Calculated properties

Q: What does r2SCAN give for FeCrO4 (space group P2/c)?
A: The density is 4.94 g/cm³ and the cohesive energy is 4.99 eV/atom.

Task: estimate the r2SCAN result for La4Cr3Os3O18 (space group Cm).
Answer: density 7.53 g/cm³, energy above competing phases 54 meV/atom and cohesive energy 6.06 eV/atom

Task: estimate the PBE result for Co3CuN (space group Pm-3m).
Answer: density 8.09 g/cm³, energy above competing phases 53 meV/atom, cohesive energy 4.72 eV/atom and states at Fermi level 1.27 per eV per atom

Q: What does r2SCAN give for Ti2O2F (space group C2/c)?
A: The density is 4.38 g/cm³, the cohesive energy is 6.17 eV/atom and the states at Fermi level is 0.162 per eV per atom.

Task: estimate the PBEsol result for HfVMn2 (space group Fm-3m).
Answer: density 10.63 g/cm³ and states at Fermi level 0.69 per eV per atom

Q: What does r2SCAN give for ordered Na0.5Li0.5MgF3 (space group R3)?
A: The density is 2.98 g/cm³, the energy above competing phases is 29 meV/atom and the cohesive energy is 4.65 eV/atom.

Q: What does r²SCAN+rVV10 give for CsZrBr3 (space group P-6m2)?
A: The density is 4.75 g/cm³, the energy above competing phases is 91 meV/atom and the cohesive energy is 3.89 eV/atom.

Q: What does r²SCAN+D4 give for SbF3 (space group P42/mnm)?
A: The density is 4.50 g/cm³.
Experiment gives SbF3 (Ama2) a density of 4.38 g/cm³ (288 to 298 K).

Task: estimate the r2SCAN result for Ni3Al6Si (space group I4/mmm).
Answer: density 4.31 g/cm³, cohesive energy 4.42 eV/atom and states at Fermi level 0.15 per eV per atom

Q: What does PBE give for Lu2FeGa6 (space group Fm-3m)?
A: The density is 8.54 g/cm³, the energy above competing phases is 38 meV/atom, the cohesive energy is 3.64 eV/atom and the states at Fermi level is 0.51 per eV per atom.

Task: estimate the PBE result for InI (space group Cmcm).
Answer: density 5.12 g/cm³, energy above competing phases -64 meV/atom and cohesive energy 2.30 eV/atom
Experimentally, InI (Cmcm) has a density of 5310 kg/m³ and a cohesive energy of 2.35 eV per atom.

Q: What does r2SCAN give for CaCu5-type YCu5?
A: The density is 7.74 g/cm³, the energy above competing phases is -34 meV/atom, the cohesive energy is 4.13 eV/atom and the states at Fermi level is 0.47 per eV per atom.

Q: What does PBE give for Ni9As (space group P-1)?
A: The density is 8.99 g/cm³, the energy above competing phases is 30 meV/atom, the cohesive energy is 4.63 eV/atom and the states at Fermi level is 1.81 per eV per atom.

Task: estimate the r2SCAN result for KAu3Sn2 (space group C2/c).
Answer: density 8.47 g/cm³, energy above competing phases 56 meV/atom, cohesive energy 3.16 eV/atom and states at Fermi level 0.19 per eV per atom

Task: estimate the r²SCAN+U+rVV10 result for VMoO3 (space group R3c).
Answer: density 5.90 g/cm³ and energy above competing phases 14 meV/atom

Task: estimate the r2SCAN result for K3ScO2I2 (space group P-1).
Answer: density 2.99 g/cm³ and cohesive energy 4.15 eV/atom